DFT results

According to a learned potential, at 300 K with vibrations, on a structure that the potential relaxed and DFT didn't, monoclinic Ni2Co(PO4)2 in P2_1, monoclinic has a mean atomic volume at T = 300 K from a machine-learned force field with lattice vibrations of 10.79 Å³ per atom. At the a learned potential, at 300 K with vibrations, on a structure that the potential relaxed and DFT didn't level, chalcopyrite ZnSiP2 in I-42d shows a mean atomic volume at T = 300 K from a machine-learned force field with lattice vibrations of 19.02 Å³ per atom. At the a learned potential, at 300 K with vibrations, on a structure that the potential relaxed and DFT didn't level, tetragonal CdZnSi2P4 in I-4, tetragonal shows a mean atomic volume at T = 300 K from a machine-learned force field with lattice vibrations of 20.01 Å³ per atom. At the a learned potential, at 300 K with vibrations, on a structure that the potential relaxed and DFT didn't level, monoclinic ScZr5N6 in C2/m, monoclinic shows a mean atomic volume at T = 300 K from a machine-learned force field with lattice vibrations of 11.83 Å³ per atom.